DFT results

formula & space group & method & remark & highest Γ-point phonon frequency [cm^-1] \\
\hline
Ba2Sr2Ti2Te7Se & P1 & r2SCAN & without LO-TO splitting & 337 \\